Simulation summary

Q: What does ωB97X-D3(BJ) give for gaseous Ta(OEt)4 (name: tetraethoxotantalum)?
A: The minimum Ta–O distance between central atom and ligand is 1.899 Å, the maximum Ta–O distance (central atom to ligand) is 1.915 Å, the smallest angle between two Ta–O bonds at the same Ta atom is 92 deg and the widest O–Ta–O angle is 146 deg.

Q: What does ωB97X-D3(BJ) give for gaseous TaO(OH)⁺ (doublet, cation of: hydroxooxotantalum)?
A: The minimum Ta–O distance between central atom and ligand is 1.673 Å, the maximum Ta–O distance (central atom to ligand) is 1.820 Å and the oxygen–tantalum–oxygen angle is 106 deg.